{"compound": "InGaAsSb", "space_group": "Pmm2", "system": "+1.5% biaxial strain in the (010) plane, other dimensions held", "method": "LDA", "energy relative to the unstrained cell [meV/atom]": 5.101, "mean in-plane stress, positive in tension [GPa]": 1.892}
{"compound": "ordered Hf0.75Ti0.25O2", "space_group": "P2/m, #10", "system": "(100) plane strained biaxially by +1%, remaining dimensions unchanged", "method": "MACE-MPA-0 (machine-learned potential)", "energy relative to the unstrained cell [meV/atom]": 3.680, "mean in-plane stress, positive in tension [GPa]": 4.736}
{"compound": "RuHfSr2O6", "space_group": "I4/m, #87", "system": "+2.4% [100] uniaxial strain, lateral dimensions fixed", "method": "SevenNet-l3i5 (machine-learned potential)", "energy relative to the unstrained cell [meV/atom]": 5.479, "uniaxial stress, positive in tension [GPa]": 5.473}
{"compound": "TeI", "system": "two-dimensional crystal, +1.5% equibiaxial in-plane strain", "method": "PET-MAD-S 1.6 (machine-learned potential)", "energy relative to the unstrained cell [meV/atom]": 1.243, "mean in-plane stress, positive in tension [N/m]": 0.245}
{"compound": "AlGaO3", "space_group": "R-3, #148", "system": "ε_biax = +1.5% in the (0001) plane", "method": "PBE+D3(BJ)", "energy relative to the unstrained cell [meV/atom]": 6.430, "mean in-plane stress, positive in tension [GPa]": 7.188}
{"compound": "NbW2Ta", "space_group": "P2/m", "system": "-2.4% biaxial strain in the (001) plane, other dimensions held", "method": "PET-OMat-S (machine-learned potential)", "energy relative to the unstrained cell [meV/atom]": 33.30, "mean in-plane stress, positive in tension [GPa]": -13.88}
{"compound": "WCrS2Se2", "space_group": "P3m1", "system": "-3% biaxial strain in the (0001) plane", "method": "PBE+D3(BJ)", "energy relative to the unstrained cell [meV/atom]": 27.57, "mean in-plane stress, positive in tension [GPa]": -8.518}
{"compound": "Al2NP", "space_group": "P3m1, #156", "system": "ε_biax = -1.5% in the (0001) plane", "method": "r2SCAN", "energy relative to the unstrained cell [meV/atom]": 5.679, "mean in-plane stress, positive in tension [GPa]": -4.077}
{"compound": "NbTi3N4", "space_group": "P4/mmm, #123", "system": "+1.2% axial strain in the [110] direction", "method": "SevenNet-l3i5 (machine-learned potential)", "energy relative to the unstrained cell [meV/atom]": 1.803, "uniaxial stress, positive in tension [GPa]": 4.707}
{"compound": "ordered Ge0.125Si0.875", "space_group": "R3, #146", "system": "ε_biax = -1% in the (0001) plane", "method": "PET-OMAD-S (machine-learned potential)", "energy relative to the unstrained cell [meV/atom]": 1.328, "mean in-plane stress, positive in tension [GPa]": -1.159}
{"compound": "PbZrBa2O6", "space_group": "P4/mmm, #123", "system": "ε_biax = -1% in the (110) plane", "method": "vdW-DF-C09", "energy relative to the unstrained cell [meV/atom]": 3.042, "mean in-plane stress, positive in tension [GPa]": -3.236}
{"compound": "Re2WMoO12", "space_group": "P4mm", "system": "-0.8% biaxial strain in the (001) plane", "method": "PBEsol", "remark": "doubtful", "energy relative to the unstrained cell [meV/atom]": 3.159}
{"compound": "ordered HfW0.5Mo1.5N3", "space_group": "P3m1, #156", "system": "ε_biax = -2.25% in the (0001) plane", "method": "PET-OMAD-S (machine-learned potential)", "energy relative to the unstrained cell [meV/atom]": 17.78, "mean in-plane stress, positive in tension [GPa]": -13.10}
{"compound": "ordered Hf0.25Ti0.75N", "space_group": "C2/m, #12", "system": "ε_biax = -1.2% in the (100) plane", "method": "SevenNet-0 (machine-learned potential)", "energy relative to the unstrained cell [meV/atom]": 3.167, "mean in-plane stress, positive in tension [GPa]": -4.158}
{"compound": "ordered Ge0.875Si0.125", "space_group": "Amm2, #38", "system": "sheared by +4.5% between the [001] and [100] axes", "method": "r2SCAN", "energy relative to the unstrained cell [meV/atom]": 9.781, "shear stress [GPa]": 3.074}
{"compound": "ordered Rb0.5K0.5CaF3", "space_group": "Fm-3m, #225", "system": "+3% axial strain in the [001] direction", "method": "PET-OMat-S (machine-learned potential)", "energy relative to the unstrained cell [meV/atom]": 4.337, "uniaxial stress, positive in tension [GPa]": 2.436}
{"compound": "ordered Si0.5Ge0.5", "space_group": "P-6m2, #187", "system": "ε_biax = -1.6% in the (0001) plane", "method": "PBE", "energy relative to the unstrained cell [meV/atom]": 6.991, "mean in-plane stress, positive in tension [GPa]": -3.270}
{"compound": "rock-salt ScN", "space_group": "Fm-3m", "system": "-2.25% biaxial strain in the (001) plane", "method": "PET-MAD-S 1.6 (machine-learned potential)", "energy relative to the unstrained cell [meV/atom]": 18.89, "mean in-plane stress, positive in tension [GPa]": -12.65}
{"compound": "half-Heusler CoTiSb", "space_group": "F-43m, #216", "system": "(111) plane strained biaxially by -3%, remaining dimensions unchanged", "method": "PBEsol", "energy relative to the unstrained cell [meV/atom]": 37.16, "mean in-plane stress, positive in tension [GPa]": -12.65}
{"compound": "SnTaS2Se2", "system": "two-dimensional crystal, +0.8% equibiaxial in-plane strain", "method": "SevenNet-l3i5 (machine-learned potential)", "energy relative to the unstrained cell [meV/atom]": 0.839, "mean in-plane stress, positive in tension [N/m]": 0.414}
{"compound": "ordered Hf0.5Ti0.5Si2", "space_group": "Amm2, #38", "system": "+1% axial strain in the [001] direction", "method": "SevenNet-0 (machine-learned potential)", "energy relative to the unstrained cell [meV/atom]": 0.424, "uniaxial stress, positive in tension [GPa]": 0.911}
{"compound": "TiCa2SiO6", "space_group": "Fm-3m, #225", "system": "+2.4% axial strain in the [001] direction", "method": "PBE", "energy relative to the unstrained cell [meV/atom]": 4.489, "uniaxial stress, positive in tension [GPa]": 5.751}
{"compound": "ordered Ge0.75Si0.25", "space_group": "P63mc, #186", "system": "ε_biax = -0.8% in the (0001) plane", "method": "PBEsol", "energy relative to the unstrained cell [meV/atom]": 1.717, "mean in-plane stress, positive in tension [GPa]": -1.541}
{"compound": "Ge5SiN8", "space_group": "Pm", "system": "+2% biaxial strain in the (100) plane, other dimensions held", "method": "PBEsol", "energy relative to the unstrained cell [meV/atom]": 13.41, "mean in-plane stress, positive in tension [GPa]": 8.550}
{"compound": "Ni2CoHfSi4", "space_group": "Pm, #6", "system": "-1% axial strain in the [100] direction", "method": "MACE-MPA-0 (machine-learned potential)", "energy relative to the unstrained cell [meV/atom]": -0.647, "uniaxial stress, positive in tension [GPa]": 1.268}
{"compound": "MoSeTe", "space_group": "R3m, #160", "system": "sheared by +4.5% between the [1-100] and [11-20] axes", "method": "vdW-DF2", "energy relative to the unstrained cell [meV/atom]": 6.700, "shear stress [GPa]": 1.804}
{"compound": "Ge2SSe", "system": "sheet, +1% biaxial strain in its plane", "method": "PBE", "remark": "doubtful: it relaxed to a cell whose proportions differ from the given one's by over 8%", "energy relative to the unstrained cell [meV/atom]": 1.229, "mean in-plane stress, positive in tension [N/m]": 0.449}
{"compound": "Fe3Co8Pd", "space_group": "P2/m", "system": "+2% biaxial strain in the (010) plane, other dimensions held", "method": "EAM (force field)", "energy relative to the unstrained cell [meV/atom]": 9.179, "mean in-plane stress, positive in tension [GPa]": 6.061}
{"compound": "ordered PbZr0.5Ti0.5O3", "space_group": "Amm2, #38", "system": "ε_biax = -1.5% in the (001) plane", "method": "PBE", "energy relative to the unstrained cell [meV/atom]": 0.967, "mean in-plane stress, positive in tension [GPa]": -0.754}
{"compound": "ordered Hf0.25Ti0.75O2", "space_group": "Cmmm, #65", "system": "ε_biax = +3% in the (100) plane", "method": "r2SCAN", "remark": "doubtful", "energy relative to the unstrained cell [meV/atom]": 33.23}
{"compound": "AgAu3Pd4", "space_group": "C2/m, #12", "system": "(100) plane strained biaxially by +3%, remaining dimensions unchanged", "method": "PBE", "remark": "doubtful", "energy relative to the unstrained cell [meV/atom]": 26.89}
{"compound": "SnPbCs4Se6", "space_group": "Cm, #8", "system": "ε_biax = +1% in the (001) plane", "method": "LDA", "energy relative to the unstrained cell [meV/atom]": 0.649, "mean in-plane stress, positive in tension [GPa]": 0.273}